WC run on RuN2 (Pnnm), (001) surface, 6.7 Å film finished: calculated band-gap energy = 0.00 eV
DFT-HSE06 run on Ta2Nb2MoP5 (P-6m2), neutral Ta interstitial, 30-atom cell finished: density of states within about 0.4 eV of the Fermi energy = 0.287 states/eV per atom
MACE-MPA-0 (machine-learned potential) run on V5Ni (Cmmm) finished: softest optical mode frequency at q = 0 (negative if unstable) = 119.1 cm^-1
PET-OMAD-S (machine-learned potential) run on Cu₂Ga₄P₂Se₃S (C2) finished: polycrystalline shear modulus in the Voigt-Reuss-Hill approximation = 33.90 GPa, Young's modulus (Voigt–Reuss–Hill average) = 88.23 GPa, highest Γ-point phonon frequency of the simulation cell = 357.2 cm^-1, energy of mixing ΔE_mix (reference states: CuGa₂PSe₂ and CuGa₂PS₂, both in space group I4̄m2) = 0.364 meV per atom, isotropic Poisson ratio (VRH) = 0.301, polycrystalline P-wave velocity = 4.886 km s⁻¹
DFT (LDA) run on Bi₄Sb₂SeTe₈, 2D sheet finished: electron affinity (EA) = 4.73 eV
DFT-PBEsol run on intermetallic TaTiCo₄Al₁₀ (C2/m) finished: volume per atom = 13.8 Å^3/atom
DFT-r2SCAN run on In3GaAl4Sb8 (Pm), neutral Sb-on-In antisite (site 2 of 3), 32-atom cell finished: average nearest-neighbor outward relaxation at the defect site = 0.119 angstrom, max. displacement of host atoms = 0.478 angstrom
DFT-r2SCAN run on intermetallic CaSc₂In₃ (P4/mmm) finished: density of states within about 0.4 eV of the Fermi energy = 0.631 states/eV per atom
DFT-r2SCAN run on Cr₂₃C₆ (chromium carbide) (Fm3̄m), Cr-site Mn (Mn_Cr) (3-fold site), substitution level 1/23 finished: lattice constant a = 10.47 angstrom, doped-site bond distance d_avg, averaged over the 3 nearest neighbours = 2.054 angstrom, ΔV_atom/V_atom = -0.358 %
DFT-r2SCAN run on intermetallic YPd₆Ga₄ (P6̄m2), neutral Ga vacancy (V_Ga) (9-fold site), supercell size: 33 atoms, reference: pure elements finished: formation energy E_f = 2.16 eV
PET-OMat-S (machine-learned potential) run on intermetallic MgYPt₄Al₂ (R3̄m) finished: polycrystalline shear modulus in the Voigt-Reuss-Hill approximation = 46.18 GPa, Young's modulus (Voigt–Reuss–Hill average) = 123.3 GPa, elastic stiffness constant C11 = 217.4 GPa, elastic stiffness constant C12 = 115.3 GPa, elastic stiffness constant C13 = 91.15 GPa, elastic stiffness constant C33 = 136.2 GPa
DFT-r2SCAN run on B₂AsP (Pmc2₁) finished: volume per atom = 12.6 Å^3/atom